[optB88-vdW//rev-vdW-DF2] reaction Cu(acac)2* → Cu(CH3C(O)CHC(CH2)O)(acac)* + H* on Al-terminated θ-CuAl2(001) precovered with 16.4 H per nm², 1.83 nm² cell, acac: acetylacetonate (remark: the same calculation in rev-vdW-DF2 missed its lab check on clean surfaces' barriers; the barrier may be too high, as the path starts above the reactants' lowest state; the surface itself rearranges; the layer rearranges into a higher form than its reference, and a lower one may exist; may include a further rebuilding of the surface; the clean surface was searched harder than the layer; it binds differently on the clean surface): ΔE_a,app (covered − clean), with gas-phase reference states = 1.09 eV